crystal, symmetry, system, method, result
LaZnSi3, I-4m2, -, PBEsol, ρ_0λ along c 13.96 10⁻¹⁶ Ω m²
CuY4La, "P4/mmm, tetragonal", fixed LaY4Ag cell, r2SCAN, ρ_0λ along c 18.37 10⁻¹⁶ Ω m²
ZnCuNb, "P-6m2, hexagonal", fixed NbIrZn cell, PBEsol, ρ_0λ along c 5.499 10⁻¹⁶ Ω m²
Ni2PdPtSi2, "P4mm, tetragonal", under uniaxial strain of +0.8% in the [001] direction, PBEsol, ρ_0λ along c 35.58 10⁻¹⁶ Ω m²; E(ε) − E(0) 0.692 meV per atom; tension-positive uniaxial stress 2.096 GPa
Zn2AgMg, "P4/mmm, tetragonal", fixed MgPdZn2 cell, PBEsol, ρ_0λ along c 8.742 10⁻¹⁶ Ω m²
Rh2CuAl3, P-3m1, -, r2SCAN, ρ_0λ along c 8.754 10⁻¹⁶ Ω m²
ThCr2Si2-type Rh2BaAs2, "I4/mmm, tetragonal", -, r2SCAN, ρ_0λ along c 16.83 10⁻¹⁶ Ω m²
InCuZr, "P6_3/mmc, hexagonal", fixed ZrAuIn cell, r2SCAN, ρ_0λ along c 33.61 10⁻¹⁶ Ω m²
Ga2Rh2Ge, "P-3m1, trigonal", -, r2SCAN, ρ_0λ along c 13.89 10⁻¹⁶ Ω m²
SnZr, "P4/mmm, tetragonal", -, BEEF-vdW, ρ_0λ along c 18.06 10⁻¹⁶ Ω m²
AlB2-type ZrB2, -, -, PBEsol, ρ_0λ along c 24.33 10⁻¹⁶ Ω m²
AgCu2B, "R3m, rhombohedral", -, r2SCAN, ρ_0λ along c 12.39 10⁻¹⁶ Ω m²